Simulation summary

When RbBiZnF6 (P-31c) is calculated with r2SCAN, the NN Zn–F separation is 2.04 Å, the NN Bi–F separation is 2.27 Å and the NN Rb–F separation is 2.84 Å.